Simulation summary

MACE-MPA-0 (machine-learned potential) run on cubic ZrPtGe in F4̄3m, +1% biaxial strain in the (111) plane finished: energy difference ΔE with respect to the unstrained lattice = 3.321 meV per atom, mean in-plane stress σ_∥ (positive = tensile) = 2.655 GPa
rSCAN run on tetragonal PtCuAl₄ in I422 finished: density of electronic states g(E) within roughly 0.2 eV on either side of the Fermi level = 0.360 states/eV per atom
GGA-PBEsol run on AlB2-type niobium diboride, +1% uniaxial strain along [11-20] finished: density of electronic states g(E) within roughly 0.2 eV on either side of the Fermi level = 0.335 states/eV per atom, mean magnitude of the group velocity on the Fermi surface = 8.214 10⁵ m/s, isotropically averaged Drude plasma energy = 8.413 eV, orientationally averaged ρλ figure of merit = 6.154 10⁻¹⁶ Ω m², energy difference ΔE with respect to the unstrained lattice = 1.514 meV per atom, uniaxial stress (tension positive) = 5.268 GPa
GGA-PBEsol run on cubic Hf₃NbC₄ in Pm3̄m finished: formation enthalpy = -0.9 eV atom⁻¹